{"compound": "the reaction Ru(CH2C(CH)CH2)(CO)3* → Ru(CO)3* + CH2C(CH)CH2* on Ru(10-15)", "method": "harmonic transition-state theory on rev-vdW-DF2", "remark": "this method missed its lab check on barriers; the barrier may be too low, as DFT didn't follow the whole path", "log10 of the forward rate constant in s⁻¹ (200 °C)": 8.8, "log10 of the forward rate constant in s⁻¹ (300 °C)": 9.5, "log10 of the forward rate constant in s⁻¹ (400 °C)": 9.9, "log10 of the backward rate constant in s⁻¹ (300 °C, per site at unit coverages)": 4.3}
{"compound": "Cr + Sn system (two neutral atoms in free space)", "system": "pair potential normalized to the Coulomb repulsion of the bare nuclei, lowest electronic state obtained", "method": "scalar-relativistic r2SCAN", "remark": "not checked against measurements", "screening function (0.3 Å apart)": 0.135, "screening function (0.35 Å apart)": 0.106, "screening function (0.4 Å apart)": 0.0846, "screening function (0.45 Å apart)": 0.0689, "screening function (0.5 Å apart)": 0.0565, "screening function (0.6 Å apart)": 0.0368}
{"compound": "surface decomposition of CHOH* to COH* + H* on the Si termination of CoSi2(111)", "method": "r2SCAN+rVV10//rev-vdW-DF2", "remark": "the same calculation in rev-vdW-DF2 missed its lab check", "activation barrier from the adsorbed reactant [eV]": 1.16}
{"compound": "Si2N2O", "space_group": "Cmc21", "system": "vacancy of O, charge -2, atom: N with 3 Si at 1.67 to 1.77 Å, 2.8 Å from the defect", "method": "PBEsol ΔSCF on r2SCAN geometries", "remark": "such values missed their lab check", "core-level N 1s binding-energy shift (relative to the perfect crystal) [eV]": -2.51}